HSE12s predicts that HfPdZn4 [P6/mmm] has a mean density of states in a window of roughly ±0.4 eV centred on E_F of 0.258 states/eV per atom.

HSE06 gives Y4AsSe3 [Pm-3m] a mean density of states in a window of roughly ±0.4 eV centred on E_F of 0.401 states/eV per atom.

rev-vdW-DF2 predicts that MgPt2Ga [Fmmm] has a mean density of states in a window of roughly ±0.4 eV centred on E_F of 0.254 states/eV per atom.

r²SCAN gives Ta on the Sc site in ScAlGe [P4/nmm] (1 in 8) a mean density of states in a window of roughly ±0.4 eV centred on E_F of 0.421 states/eV per atom.

HSE06 predicts that VAl5 [P6322] has a mean density of states in a window of roughly ±0.4 eV centred on E_F of 0.355 states/eV per atom, a spin polarization near E_F of -47.36 % and a maximum local spin moment of 1.334 Bohr magnetons.

r²SCAN+rVV10 gives Fe on the Cu site in Ti5CuSb2 [C2/c] (1 in 4) a mean density of states in a window of roughly ±0.4 eV centred on E_F of 1.056 states/eV per atom.

HSE06 predicts that a neutral Y vacancy in YCoGe [P4/nmm] (24-atom cell) has a mean density of states in a window of roughly ±0.4 eV centred on E_F of 0.345 states/eV per atom.

TASK predicts that YRhAu2 [I-4m2] has a mean density of states in a window of roughly ±0.4 eV centred on E_F of 0.347 states/eV per atom.

PBEsol predicts that a neutral Nb-on-Zr antisite (next to 6 N) in Zr4NbCN4 [R-3m] (30-atom cell) (remark: doubtful: it relaxed to a cell whose proportions differ from the given one's by over 8%) has a mean density of states in a window of roughly ±0.4 eV centred on E_F of 0.299 states/eV per atom.

PBEsol predicts that W on the Ru site (next to 2 Al, 2 Rh, 4 Ru and 6 Ti) in Ti2Ru3RhAl2 [Pmm2] (1 in 12) has a mean density of states in a window of roughly ±0.4 eV centred on E_F of 0.514 states/eV per atom.

PBEsol gives TiVS3 [P21/m] (remark: doubtful: it relaxed to a cell whose proportions differ from the given one's by over 8%) a mean density of states in a window of roughly ±0.4 eV centred on E_F of 0.603 states/eV per atom.

HSE06 predicts that Si on the Ga site (site 1 of 3) in Sr2Cu3Ga4Ge [P-4m2] (25% Si) has a mean density of states in a window of roughly ±0.4 eV centred on E_F of 0.267 states/eV per atom.

PBEsol gives Lu on the Ca site in infinite-layer CaCuO2 (1 in 8) a mean density of states in a window of roughly ±0.4 eV centred on E_F of 0.165 states/eV per atom.

r²SCAN gives CaMnIn4S8 [R3m] (remark: not the ground state) a mean density of states in a window of roughly ±0.4 eV centred on E_F of 0.100 states/eV per atom, a spin polarization near E_F of 96.66 % and a maximum local spin moment of 4.461 Bohr magnetons.

r²SCAN predicts that Cd substituting for In (9-fold site) in Sr2In3 [C2/m] (1 in 18) has a mean density of states in a window of roughly ±0.4 eV centred on E_F of 0.678 states/eV per atom.

HISS predicts that P on the As site in CuGeAsS [R3m] (12.5% P) has a mean density of states in a window of roughly ±0.4 eV centred on E_F of 0.006 states/eV per atom.

r²SCAN predicts that a neutral O self-interstitial in WOI3 [P42/mnm] (40-atom cell) has a mean density of states in a window of roughly ±0.4 eV centred on E_F of 0.516 states/eV per atom.

r²SCAN+SOC gives the neutral B interstitial in Nb5Si4 [P63/mcm] (36-atom cell) a mean density of states in a window of roughly ±0.4 eV centred on E_F of 0.524 states/eV per atom.

r²SCAN gives Ba2N2F [C2/c] a mean density of states in a window of roughly ±0.4 eV centred on E_F of 0.347 states/eV per atom.

LDA predicts that PtIn2 [Fm-3m] has a mean density of states in a window of roughly ±0.4 eV centred on E_F of 0.428 states/eV per atom.

HSE06 predicts that Au4In5Sn3 [Fmm2] has a mean density of states in a window of roughly ±0.4 eV centred on E_F of 0.298 states/eV per atom.

LDA predicts that MoAl4 [Cm] has a mean density of states in a window of roughly ±0.4 eV centred on E_F of 0.364 states/eV per atom.

PBEsol+D3(BJ) gives BaMgGa [P4/nmm] a mean density of states in a window of roughly ±0.4 eV centred on E_F of 0.750 states/eV per atom.

HSE06 predicts that a neutral Ni-on-Ge antisite in SrNi2Ge [P63/mmc] (32-atom cell) has a mean density of states in a window of roughly ±0.4 eV centred on E_F of 0.409 states/eV per atom.